| Crystal | Space group | System | Theory | Remark | Result |
|---|---|---|---|---|---|
| rutile O₂Ti | - | Mo-on-Ti substitution, total spin moment of 0 μB in the +2 charge state and 1 μB in the +1 charge state | DD-r²SCAN + one-dimensional multiphonon theory with HSE06 coupling | depends on the cell's size; the host also self-traps holes; other routes probably dominate; depends on where the coupling is taken; such values missed their lab check badly, and real capture can be far faster | direct multiphonon capture cross-section at 300 K (hole capture at charge +1) 1.8e-21 cm² |
| amorphous In-Zn oxide (In:Zn = 2:1) | - | In atom (with a share of the trapped electrons; neighbours O at 2.09, 2.23, 2.28 and 2.32 Å; nearest metal Zn at 3.12 Å; 2.8 Å from the defect) at interstitial H (charge -1; as a hydroxyl; nearest metals In at 2.4 Å, In at 2.6 Å, Zn at 2.7 Å, Zn at 2.7 Å and In at 2.8 Å) | HSE06 ΔSCF on r²SCAN geometries | not checked against measurements; a learned potential made the glass; it may ionize in a larger cell; metals trap two of the electrons, and in HSE06 such forms are almost never as stable as charge +1; without the cell's charged background, about 0.2 eV higher per unit of positive charge | core-level In 3d binding-energy shift (relative to its element's mean in the defect-free film) -1.25 eV |
| alpha-quartz GeO2 | P3121 | Hf on Ge's site next to P on Ge's site, charge +1, atom: Hf with 4 O at 1.92 to 2.01 Å, part of the defect | r²SCAN ΔSCF | such values missed their lab check, which had only other elements; the frozen core may make Hf's shifts 10 to 20% too large | core-level Hf 4f binding-energy shift (relative to Hf on Ge's site at charge 0) 1.00 eV; initial-state part of the Hf 4f shift (relative to Hf on Ge's site at charge 0) 0.97 eV; final-state (screening) part of the Hf 4f shift (relative to Hf on Ge's site at charge 0) 0.03 eV |
| m-HfO₂ | - | complex formed by a W-on-Hf substitution and H in an interstitial position, charge +1, spin 1, about C1 symmetry, nucleus: O with 1 W at 2.01 Å and 2 Hf at 2.07 to 2.16 Å, 2.01 Å from the atom with the most spin | PBEsol on HSE06 geometries | - | isotropic ¹⁷O hyperfine coupling a 0.65 MHz; axial ¹⁷O hyperfine coupling b (A∥ = a + 2b) -2.73 MHz; quadrupole coupling eQVzz/h of ¹⁷O -2.06 MHz; net spin on the atom (in its Voronoi cell) 0.076 electrons |
| an O vacancy in amorphous In-Al oxide (In:Al = 2:1) | - | Fermi level at the conduction band minimum, against ½O2 | DD-PBE0 | a learned potential made the glass; not checked against measurements; some of its traps are shallow in r2SCAN, and may ionise in a larger cell | standard deviation over sites of the formation energy (charge 0) 0.56 eV |
| the gas-phase ligand exchange PtH2(CH3)Cp + AlH3 → PtH3Cp + AlH2(CH3) | - | - | ωB97X-D3(BJ) | - | transition-state entropy at 298 K and 1 bar (relative to the separated reactants, singlet path, step 1 of 2) -151.7 J/(mol K); zero-point contribution to the transition-state enthalpy (relative to the separated reactants, singlet path, step 1 of 2) 6.8 kJ/mol |
| bare MgO(100) | - | C atom (bonded to 3 H and N; one of 4 alike) of intact adsorbed W(NtBu)2(NMe2)2, coverage 0.57 per nm² | r²SCAN ΔSCF on r²SCAN+rVV10 geometries | not checked against measurements | core-level C 1s binding-energy shift (relative to C bonded to 3 H and N in gaseous W(NtBu)2(NMe2)2) -1.07 eV; initial-state part of the C 1s shift (relative to C bonded to 3 H and N in gaseous W(NtBu)2(NMe2)2) -0.15 eV; final-state (screening) part of the C 1s shift (relative to C bonded to 3 H and N in gaseous W(NtBu)2(NMe2)2) -0.92 eV |
| the aqueous conversion of [Hf(C6H8N3O2)(OH)3(H2O)] (capped octahedral, singlet, ligand bound by 1 amine N, 1 carboxyl O and 1 ring N, protonated at ring N) to [Hf(C6H8N3O2)(OH)3] (octahedral, singlet, ligand bound by 1 amine N, 1 carboxyl O and 1 ring N, protonated at ring N) | - | balanced by liquid water; ligand, in any protonation state: L-histidinate | ωB97M-V/SMD//B3LYP-D4 with no outer waters | not checked against measurements | standard Gibbs energy change at 25 °C -18.7 kJ/mol |
| gaseous Zn(nPr) | - | name: propylzinc | G0W0@ωB97X-D3(BJ)//ωB97X-D3(BJ) | not checked against measurements | binding energy of occupied level 7 (counted from the highest, with levels of like energy grouped) 13.8 eV; binding energy of occupied level 8 (counted from the highest, with levels of like energy grouped) 15.1 eV; binding energy of occupied level 9 (counted from the highest, with levels of like energy grouped) 15.6 eV; binding energy of occupied level 10 (counted from the highest, with levels of like energy grouped) 16.4 eV; binding energy of occupied level 11 (counted from the highest, with levels of like energy grouped) 16.5 eV; binding energy of occupied level 12 (counted from the highest, with levels of like energy grouped) 16.6 eV |
| monoclinic ZrO2 | P21/c | Sr on Zr's site next to Ta on Zr's site, charge -2, spin 1/2, about C1 symmetry, nucleus: O with 1 Zr at 1.99 Å, 1 Ta at 2.00 Å and 1 Sr at 2.44 Å, 2.0 Å from the atom with the most spin | hybrid DFT (HSE06) | - | principal ¹⁷O hyperfine value (smallest in size) 1.98 MHz; principal ¹⁷O hyperfine value (middle in size) 7.99 MHz; principal ¹⁷O hyperfine value (largest in size) 9.37 MHz; core-polarization part of the isotropic ¹⁷O hyperfine coupling -0.59 MHz |
| wurtzite AlN | P63mc | B on Al's site next to interstitial N, charge -1, Cs symmetry | DFT (r2SCAN) | - | bond length N-B (the shortest at the defect) 1.468 Å; net spin moment 0 μB |
| SiMe2(NMe2)2 adsorbed on a free monolayer of WS2 | - | coverage 0.72 × 10¹⁴ cm⁻², molecular state | rev-vdW-DF2//r²SCAN+rVV10 | not checked against measurements | adsorption energy (negative if bound) -0.51 eV |
| low-density a-InGaZnO₄ model with ρ = 4.75 g·cm⁻³ | - | O atom (neighbours Ga at 1.86 Å (which has 4 O), Zn at 2.06 Å (3 O), Zn at 2.09 Å (4 O), In at 2.20 Å (4 O); 6.91 Å from the defect) at an O vacancy (charge +1; the missing O was bonded to 1 In, 1 Ga and 2 Zn; nearest metals Ga at 2.0 Å, In at 2.1 Å, Zn at 2.7 Å, Zn at 2.8 Å and In at 3.3 Å) | LAK on r²SCAN geometries | a learned potential made the glass; this form is never the stable one in HSE06 | net s spin on the atom (in its PAW sphere) 0.008 electrons; net p spin on the atom (in its PAW sphere) 0.052 electrons |
| a-HfO₂/a-InGa₃Zn₂O₈ stack | - | O atom (bonded to 2 Ga at 1.84 to 1.93 Å and 1 Hf at 2.14 Å; 3.2 Å from the defect's centre; 0.6 Å into the amorphous InGa3Zn2O8 from the interface) at a Ga vacancy with added H (charge -2; 3.0 Å into the amorphous InGa3Zn2O8 from the interface) in a stack | r²SCAN ΔSCF on HSE06 geometries | atoms' shifts narrowly missed their lab check; one small model of the interface; includes a wider rearrangement of the stack; an unsure alignment | core-level O 1s binding-energy shift (relative to the same atom without the defect) 0.35 eV |
| free-standing (111) slab of monoclinic (P21/c) Hf₀.₅Zr₀.₅O₂ with 6 cation layers | - | Hf and Zr on alternating cation planes, unpassivated surfaces, 2 Gd_Hf and 1 V_O per 49 Å² supercell, dopants in the first (outermost) cation layer | r²SCAN+rVV10 | not checked against measurements; the k-mesh can miss a band edge; 4f levels left out | ionisation energy (face near the dopants) 6.66 eV; ionisation energy (far face) 7.02 eV; electron affinity (face near the dopants) 2.52 eV; electron affinity (far face) 2.88 eV; calculated band gap (counting any surface states) 4.14 eV |
| clean GaN(101̄0) surface | - | ordered monolayer of the carboxylic acid C7HF5O2 (R-COOH → RCOO* + H*, R = pentafluorophenyl, H* on a surface anion), molecular coverage 4.06 nm⁻², 2 per periodic cell | rev-vdW-DF2 | this kind of calculation missed its lab check; such tilts were far too large | mean tilt of the tails from the surface normal 22.5 degrees |
| reaction SiH3Cl* → SiH2Cl* + H* on Si-terminated IrSi(011) (axes b < a < c) precovered with 4.4 PF3 per nm² | - | cell cross-section 1.57 nm^2 | harmonic transition-state theory on rev-vdW-DF2 | this method missed its lab check on clean surfaces' barriers | log10 of the forward rate constant in s⁻¹ (200 °C) 9.1; log10 of the forward rate constant in s⁻¹ (300 °C) 9.4; log10 of the forward rate constant in s⁻¹ (400 °C) 9.6; log10 of the backward rate constant in s⁻¹ (300 °C, per site at unit coverages) 5.1 |
| V_O with 2 N substituting for 2 adjacent O, near the amorphous HfO₂/amorphous In₂O₃ interface | - | depth in a-HfO₂ = 2.0 Å, relative to interface 1 | hybrid DFT (HSE06) | one site in one model; the defect moves or rebonds away from this site; a nearby site is lower; a lower state of another sort isn't counted; includes a wider rearrangement of the stack; an unsure charge correction; this method missed its lab check | transition level above valence band of amorphous In2O3 (+6/+3) 1.98 eV |
| F⁻-induced Si–N bond scission in Si(NH₂)₂(OH)-NHSiH₃ (a cluster representing silicon nitride) in water | - | 4 extra explicit H2O, [etchant] = 1 M, associative pathway | B3LYP-D4/C-PCM | this method missed its lab check; ωB97M-V's Si-N barriers are far below those from measured etch rates | Gibbs energy rise at 25 °C (between the two points that set ωB97M-V's barrier) 75.5 kJ/mol |
| amorphous SiO₂ with 4.1×10¹⁴ F atoms/cm² | - | ligand transfer F* + In(CH3)3 → CH3* + InF(CH3)2, which hands CH3 to a top Si atom (originally bonded to 3 O and 1 F), 1.45 nm^2 surface supercell | r²SCAN+rVV10 | not checked against measurements; one patch of a glass that a learned potential made; the surface is metastable, as it has a lower form | adsorption energy before reaction (negative if bound) -0.71 eV; reaction energy (from the separated reactants to the separated products) 0.09 eV; reaction energy (from the separated reactants to the adsorbed products, before desorption) -0.69 eV; desorption energy of the gaseous product 0.79 eV |
| β-Si₃N₄(0001) surface with 6.0 NH₂/nm² and 6.0 NH/nm² | - | reaction N-H* + Al(NMe2)3 → N-Al(NMe2)2* + HNMe2 (first ligand exchange), slab area 1.50 nm² per cell | RPBE//r²SCAN+rVV10 | r2SCAN+rVV10 missed its lab check on barriers | activation barrier (from the adsorbed state) 0.60 eV; transition-state energy (relative to the separated reactants) 0.86 eV; reverse barrier (from the adsorbed products) 1.05 eV |
| rhombohedral LaAlO3 | R-3c | Ti on Al's site, in its lowest form at each charge | DFT (r2SCAN) | rough, as the host's stress is far from linear; not checked against measurements | relaxation volume (charge 0) 8.6 Å³ |
| luzonite Ga₀.₇₅Al₀.₂₅As | - | Ni-on-Ga substitution, alloy with an ordered atomic arrangement | hybrid DFT (HSE06) | less sure for a partly filled d or f shell; a charge may not be stable; this method missed its lab check | transition level above valence band (-1/-2) 1.45 eV; transition level below conduction band (-1/-2) 0.23 eV |
| gaseous W(C5H4tBu)2H2 | - | from the P1̄ crystal, 2 f.u. per primitive cell, hypothetical, assumed isostructural with the Mo analogue | rev-vdW-DF2 | - | lowest harmonic wavenumber 30 cm-1 |